Crystal & Space group & Functional & Calculated electronic band gap [eV] \\
\hline
Na2ZnGeO4 & Pc & DFT-HSE06 & 4.56 \\
Zr$_{5}$Ge$_{3}$O$_{16}$ & P$\bar{4}$, No. 81 & DFT-PBEsol & 3.78 \\
Sr3WO6 & R-3 & DFT-r2SCAN & 3.69 \\
KAlTiGeO6 & C2 & DFT-r2SCAN & 4.79 \\